Computed values

When NiPt6Si [P4/mmm, no. 123] is calculated with WC, the D(E) averaged from about 0.4 eV below to about 0.4 eV above EF is 1.116 states/eV per atom. We ran DFT (PBEsol) on C2SiTaTi2 [P3m1, no. 156] and found that its D(E) averaged from about 0.4 eV below to about 0.4 eV above EF is 0.328 states/eV per atom. We ran PBE+D3(BJ) on B5InN6 [P3m1, no. 156] and found that its D(E) averaged from about 0.4 eV below to about 0.4 eV above EF is 0.139 states/eV per atom. When HgPt2Te3 [P-3m1, no. 164] (under biaxial strain of -1% in the (0001) plane) is calculated with DFT (PBEsol), the D(E) averaged from about 0.4 eV below to about 0.4 eV above EF is 0.250 states/eV per atom, the strain-induced change in total energy is 1.726 meV atom⁻¹ and the mean in-plane normal stress in the tension-positive convention is -1.065 GPa. When INSb4 [P3m1, no. 156] is calculated with DFT (LDA) (remark: doubtful), the D(E) averaged from about 0.4 eV below to about 0.4 eV above EF is 0.397 states/eV per atom. When CNZr2 [P3m1, no. 156] is calculated with DFT (PBEsol), the D(E) averaged from about 0.4 eV below to about 0.4 eV above EF is 0.252 states/eV per atom. When NbW [I41/amd] is calculated with DFT (PBEsol), the D(E) averaged from about 0.4 eV below to about 0.4 eV above EF is 0.697 states/eV per atom. We ran TPSS on As3Nb2P5W2 [Cm, no. 8] (remark: doubtful: the average over energy may be far from the value at the Fermi level itself, and can even change the other way) and found that its D(E) averaged from about 0.4 eV below to about 0.4 eV above EF is 0.296 states/eV per atom. We ran DFT (PBEsol) on MoSi8TiZr2 [P2, no. 3] and found that its D(E) averaged from about 0.4 eV below to about 0.4 eV above EF is 0.332 states/eV per atom. We ran DFT (r2SCAN) on ReS8W3 [P-6m2, no. 187] (at a pressure of 1.5 GPa) and found that its D(E) averaged from about 0.4 eV below to about 0.4 eV above EF is 0.249 states/eV per atom. When CoPt2RuSi8 [P2/m, no. 10] is calculated with revPBE, the D(E) averaged from about 0.4 eV below to about 0.4 eV above EF is 0.271 states/eV per atom. We ran DFT (PBEsol) on CrMo2N6Ti3 [P3m1, no. 156] (using the Hf3Mo2CrN6 cell parameters) and found that its D(E) averaged from about 0.4 eV below to about 0.4 eV above EF is 0.520 states/eV per atom, its spin polarisation in the vicinity of the Fermi level is 6.79 % and its largest atomic spin magnetic moment is 1.715 μ_B.